Simulation summary

vdW-DF-cx predicts that B$_2$CaPt$_6$ (space group P6/mmm, hexagonal) (remark: doubtful: it includes the strain energy of another functional's geometry) has a formation energy of -0.52 eV atom⁻¹. HSE predicts that BCa$_3$N$_3$ (space group P4/mmm, tetragonal) has a formation energy of -1.08 eV atom⁻¹.